First-principles data

Compound	Space group	System	Theory	Remark	Result
BaV2F6(11-20) surface	P-31m, no. 162	8.3 Å film	PBEsol	not the ground state	magnetic moment 0.67 μB per atom
ZrTa3Nb4	P4/mmm, no. 123	neutral zirconium-site vacancy (V_Zr), 32-atom cell, from the pure elements	PBEsol	-	formation energy 2.11 eV